Task: estimate the r2SCAN result for Gd2MnFeC4 in Pmm2 (remark: the magnetic order is undecided).
Answer: total magnetic moment per atom 1.27 μ_B/atom

Task: estimate the r2SCAN result for Cu3Mg2O6 in C2/m.
Answer: total magnetic moment per atom 0.00 μ_B/atom

Task: estimate the PBE result for Sc4MnSi4 in C2/m.
Answer: total magnetic moment per atom 0.00 μ_B/atom

Task: estimate the r²SCAN+U result for MnFeO2 in P-4m2.
Answer: total magnetic moment per atom 0.25 μ_B/atom

Task: estimate the r2SCAN result for YbOBr in P4/nmm.
Answer: total magnetic moment per atom 0.33 μ_B/atom

Q: What does r2SCAN give for LiMoSe2 in P-1?
A: The total magnetic moment per atom is 0.00 μ_B/atom.

Task: estimate the r²SCAN+U result for NiMn2(BO3)2 in Pnn2.
Answer: total magnetic moment per atom 0.18 μ_B/atom

Q: What does r²SCAN+rVV10 give for Ne2MoS2 in P3m1?
A: The total magnetic moment per atom is 0.00 μ_B/atom.

Task: estimate the PBE result for Hf3Ti2N4Cl2 in P-3m1.
Answer: total magnetic moment per atom 0.00 μ_B/atom

Task: estimate the rev-vdW-DF2 result for TlInTeSe in Cm.
Answer: total magnetic moment per atom 0.00 μ_B/atom

Task: estimate the r2SCAN result for RbHg in P6_3/mmc.
Answer: total magnetic moment per atom 0.00 μ_B/atom

Task: estimate the r2SCAN result for CaZn(CO3)2 in R32.
Answer: total magnetic moment per atom 0.00 μ_B/atom

Q: What does r2SCAN give for Fe2Co2Ni in R-3m?
A: The total magnetic moment per atom is 2.09 μ_B/atom.

Q: What does r²SCAN+rVV10 give for LaZnNS in R3m?
A: The total magnetic moment per atom is 0.00 μ_B/atom.

Task: estimate the PBE result for NaCoPO4 in Aem2.
Answer: total magnetic moment per atom 0.00 μ_B/atom

Task: estimate the PBE result for Cs3Mn6Te8 in C2.
Answer: total magnetic moment per atom 0.53 μ_B/atom